DFT results

[LAK on r2SCAN geometries] reduced-density amorphous InGaZnO4 (ρ = 5.53 g cm⁻³), Zn atom (bonded to 4 O; 3.55 Å from the defect) at an O vacancy holding one H (charge +1; as H on metal; the missing O was bonded to 3 In and 1 Zn; nearest metals In at 1.8 Å, In at 2.5 Å, In at 2.8 Å, In at 2.9 Å and Zn at 3.0 Å) (remark: such values missed their lab check; a learned potential made the glass): quadrupole coupling C_Q of ⁶⁷Zn = -21.7 MHz